DFT results

Pt at a substitutional site complexed with Sn at a substitutional site in diamond cubic Si (Fd-3m) (charge +1, spin 1/2, about Cs symmetry, nucleus: Si with 3 Si at 2.33 to 2.36 Å and 1 Sn at 2.55 Å, 6.22 Å from the atom with the most spin) was studied in HSE06 (remark: the isotropic part lacks core polarization), where its ²⁹Si HFC A_xx (principal value of smallest magnitude) equals -5.87 MHz, its median-magnitude eigenvalue of A(²⁹Si) equals -5.88 MHz and its ²⁹Si principal hyperfine coupling constant of largest magnitude equals -19.6 MHz.